Calculated properties

r2SCAN molecular dynamics gives the recoil ejection of Hf from the surface of fluorinated m-HfO2(001) (7.6 bridging F nm⁻²) (kick 25° from the outward normal at a random open azimuth to the Hf atom, which has 4 Hf-O and 2 Hf-F bonds to the surface and lies 1.13 Å below the highest atom, 1.06 nm² cell at 0 K, one trajectory after a recoil of 30.67 eV, the departing fragment being the kicked atoms with any ligands that hung on them, less any that have broken away) (remark: may be off, as the trajectory didn't conserve energy well) a restoring force on the departing fragment at 288.87 fs of 0.11 eV/Å, a restoring force on the departing fragment at 322.61 fs of 0.76 eV/Å and a restoring force on the departing fragment at 375.05 fs of 8.10 eV/Å.